Ti8CN4 (R-3m), Va_Ti[0] (4-fold site), 26-atom cell | HSEsol | density of states within about 0.4 eV of the Fermi level: 0.372 states/eV per atom